* tetragonal Ga₂PSb in P4̄m2, (001)-plane biaxial strain: +1%: PBE+D3(BJ) E_strained − E_unstrained 1.554 meV atom⁻¹, average in-plane stress (tensile positive) 1.014 GPa
* rhombohedral Hf₃N₈Si₃ in R3, +1.5% [0001] uniaxial strain: PET-MAD-S 1.6+D3(BJ) (machine-learned potential) E_strained − E_unstrained 2.752 meV atom⁻¹, uniaxial stress σ (positive in tension) 5.101 GPa
* monoclinic MoW₇ in C2/m, (001)-plane biaxial strain: -1.2%: EAM (force field) E_strained − E_unstrained 8.062 meV atom⁻¹, average in-plane stress (tensile positive) -6.862 GPa
* orthorhombic HfSi₄Ti in Amm2, -0.5% [001] uniaxial strain: PET-MAD-S 1.6 (machine-learned potential) E_strained − E_unstrained 0.198 meV atom⁻¹, uniaxial stress σ (positive in tension) -0.854 GPa
* cubic TaW₃ in Pm3̄n, (110)-plane biaxial strain: +1%: PET-OMAD-S (machine-learned potential) E_strained − E_unstrained 4.240 meV atom⁻¹, average in-plane stress (tensile positive) 4.038 GPa
* hexagonal Mo₂SSe₃ in P6̄m2, (0001)-plane biaxial strain: +0.75%: PET-MAD-S 1.6+D3(BJ) (machine-learned potential) E_strained − E_unstrained 1.360 meV atom⁻¹, average in-plane stress (tensile positive) 1.432 GPa
* LaYO3 in P3m1, +3% biaxial strain in the (0001) plane: DFT-PBE E_strained − E_unstrained 19.34 meV atom⁻¹, average in-plane stress (tensile positive) 6.519 GPa
* AuCu3-type ThSn3 in Pm-3m, -3% biaxial strain in the (001) plane: PET-MAD-S 1.6 (machine-learned potential) E_strained − E_unstrained 10.35 meV atom⁻¹, average in-plane stress (tensile positive) -2.594 GPa
* orthorhombic MoN₂W in Imm2, -0.5% [100] uniaxial strain: SevenNet-l3i5 (machine-learned potential) E_strained − E_unstrained 0.295 meV atom⁻¹, uniaxial stress σ (positive in tension) -1.823 GPa
* rhombohedral GaInSe₂ in R3m, +3.6% [112̄0] uniaxial strain: DFT (LDA) E_strained − E_unstrained 6.916 meV atom⁻¹, uniaxial stress σ (positive in tension) 2.296 GPa
* Rh2Ni3Al10 in P4/mmm, +4.5% biaxial strain in the (001) plane, other dimensions held: PET-OMat-S (machine-learned potential) E_strained − E_unstrained 44.05 meV atom⁻¹, average in-plane stress (tensile positive) 9.043 GPa
* monoclinic GeSn₃ in C2/c, (001)-plane biaxial strain: -3.6%: DFT-PBEsol (remark: doubtful) E_strained − E_unstrained 19.23 meV atom⁻¹
* wurtzite MgTe, (112̄0)-plane biaxial strain: -2%: SCAN E_strained − E_unstrained 4.679 meV atom⁻¹, average in-plane stress (tensile positive) -1.071 GPa
* GeSi3O8 in P3, -1.5% uniaxial strain along [1-100]: PET-OMat-S (machine-learned potential) E_strained − E_unstrained -8.021 meV atom⁻¹, uniaxial stress σ (positive in tension) -1.096 GPa
* MgO in Fm-3m, +4.5% biaxial strain in the (111) plane: DFT-PBEsol E_strained − E_unstrained 41.21 meV atom⁻¹, average in-plane stress (tensile positive) 14.82 GPa
* monoclinic HfO₆SnSr₂ in C2/m, +2% (001) biaxial strain, out-of-plane dimension fixed: DFT-PBE E_strained − E_unstrained 11.21 meV atom⁻¹, average in-plane stress (tensile positive) 6.253 GPa